Calculated properties

amorphous SiO2 with a methylated surface, used as a model of SiOCH, having 2.8 Si-CH3 and 1.4 OH per square nanometer, reaction O-H* + RuCpEt(CO)2 → O-Ru(C5H5)(CO)2* + C2H6 (RuCpEt(CO)2 = dicarbonyl(cyclopentadienyl)(ethyl)ruthenium) at a full inhibitor layer of bis(dimethylamino)dimethylsilane (bound by SiMe2(NMe2)2 + H* → SiC4H12N* + C2H7N; 0.7 per nm²), A = 1.45 nm² per cell by optB88-vdW//r²SCAN+rVV10 (remark: not checked against measurements; an unconfirmed saddle; one patch of a glass that a learned potential made; the slab may have a lower form) -> transition-state energy (relative to the separated reactants) 1.31 eV, activation barrier (from the adsorbed state) 2.19 eV, shift of the transition-state energy by the inhibitor (inhibited less uninhibited surface, each at its best site) 0.74 eV